Computed values

Task: estimate the PBEsol result for the (110) surface of monoclinic In6P2As3Sb (P2/m) (10.3 Å film).
Answer: workfunction 4.37 eV

Task: estimate the r2SCAN+SOC result for the (001) surface of Mg4CuGa (C2/c) (4.8 Å film).
Answer: workfunction 3.52 eV